Calculated properties

Formula  Symmetry  Method  Energy of formation [eV/atom]
Ta₂NbSe₆H₃  #8  rVV10  -0.69